## CaGeSe2 in P21/m
r2SCAN+rVV10 shifted to the HSE06 gap results
calculated onset above band gap: 0.01 eV
onset of direct absorption at 10 per μm: 1.64 eV
efficiency of an ideal solar cell 0.5 μm thick by direct absorption: 32.1 %